## Li2SiN2 (I4/mmm)
AM05 results
electron effective mass m*: 0.36 m_0

## BaGa2Se2Te2 (Cccm)
DFT-PBEsol results
electron effective mass m*: 0.31 m_0

## Hg2Mg3ZnS4Se2 (Pm)
DFT-PBEsol results
electron effective mass m*: 0.10 m_0

## CsAcSe2 (P63/mmc)
DFT (LDA) results
electron effective mass m*: 0.51 m_0

## Pb2Mg2S3Se (R-3m)
mBEEF results
electron effective mass m*: 0.43 m_0

## CsRb3Te2 (P-4m2)
DFT-r2SCAN results
electron effective mass m*: 0.32 m_0

## MgZn5S4Se2 (P3m1)
DFT-PBEsol results
electron effective mass m*: 0.15 m_0

## Li2AcAlTe2SeS (Cm)
DFT-PBEsol results
electron effective mass m*: 0.57 m_0